MoW3Os2Te8 (P1, triclinic) was studied in CAM-B3LYP (remark: doubtful: it includes the strain energy of another functional's geometry), where its mixing enthalpy with respect to P-1 Mo2OsTe4 and P-1 W2OsTe4 equals -2.626 meV atom⁻¹.